Within EV93, cubic SrCa₃O₄ (Pm3̄m, #221) (+1% (001) biaxial strain) is found to have a mean clamped-ion dielectric constant of 3.657, a zero-frequency electronic refractive index (directional average) of 1.912 and a refractive index difference ne − no of 0.005.